## V3NbAl2N2 (P3m1, trigonal)
DFT-LDA results
DOS near E_F (about ±0.2 eV): 0.592 states/eV per atom

## TiMnPtIn (F-43m, cubic), in the TiMnPtAl lattice
DFT (PBEsol) results
DOS near E_F (about ±0.2 eV): 0.242 states/eV per atom
average Fermi velocity: 2.046 10⁵ m/s
highest spin moment of any atom: 0.000 μB

## Nb2Ir2In (P4/mbm, tetragonal)
r2SCAN meta-GGA results
DOS near E_F (about ±0.2 eV): 0.530 states/eV per atom

## HfPd2Al (P63/mmc, hexagonal)
DFT (PBEsol) results
DOS near E_F (about ±0.2 eV): 0.554 states/eV per atom

## Mg5Zr3 (I4/mmm, tetragonal), -4.5% (001) biaxial strain
DFT (PBEsol) results
DOS near E_F (about ±0.2 eV): 0.829 states/eV per atom
strain energy E_s: 24.03 meV atom⁻¹
average in-plane stress (tensile positive): -4.861 GPa

## V4Fe4Co (I4/mmm)
r2SCAN meta-GGA results
remark: doubtful
DOS near E_F (about ±0.2 eV): 0.663 states/eV per atom
spin polarization near E_F: -50.58 %
highest spin moment of any atom: 2.060 μB

## MgZrPd2 (P63/mmc, hexagonal)
HSE06 hybrid DFT results
DOS near E_F (about ±0.2 eV): 0.509 states/eV per atom
relative energy E_rel (reference: Fm-3m structure): 42.17 meV atom⁻¹

## InGa3As3Sb (R3m)
r2SCAN meta-GGA results
DOS near E_F (about ±0.2 eV): 0.056 states/eV per atom

## ReB3 (R-3m, rhombohedral), -1.5% (0001) biaxial strain
SCAN+rVV10 results
DOS near E_F (about ±0.2 eV): 0.264 states/eV per atom
strain energy E_s: 6.759 meV atom⁻¹
average in-plane stress (tensile positive): -8.296 GPa

## Mn6GaGe (P4/mmm), -1% biaxial strain in the (100) plane
DFT (PBEsol) results
DOS near E_F (about ±0.2 eV): 0.936 states/eV per atom
spin polarization near E_F: -9.77 %
highest spin moment of any atom: 2.789 μB
strain energy E_s: 1.268 meV atom⁻¹
average in-plane stress (tensile positive): -1.720 GPa

## hcp Cd
rSCAN results
remark: doubtful
DOS near E_F (about ±0.2 eV): 0.267 states/eV per atom
average Fermi velocity: 12.38 10⁵ m/s

## Sn3Se4 (C2/m), -3% biaxial strain in the (001) plane
DFT (PBEsol) results
DOS near E_F (about ±0.2 eV): 0.364 states/eV per atom
strain energy E_s: 10.09 meV atom⁻¹
average in-plane stress (tensile positive): -1.901 GPa

## PtTiGeSi (P4mm, tetragonal)
MVS results
DOS near E_F (about ±0.2 eV): 0.685 states/eV per atom
average Fermi velocity: 4.069 10⁵ m/s

## NbPt6Sn (P4/mmm)
AM05 results
DOS near E_F (about ±0.2 eV): 0.652 states/eV per atom

## NbNiNO (P4/nmm)
DFT (PBEsol) results
DOS near E_F (about ±0.2 eV): 0.506 states/eV per atom

## MgGa6Al (P4/mmm, tetragonal), at 10 GPa
M06-SX results
DOS near E_F (about ±0.2 eV): 0.251 states/eV per atom